When vanadium at the In position in indium arsenide is calculated with r2SCAN+rVV10, the nearest-neighbour distance dNN of V (neighbour: As), charge 0 is 2.49 Å and the vanadium displacement from the lattice site in the 0 charge state is 0.08 Å.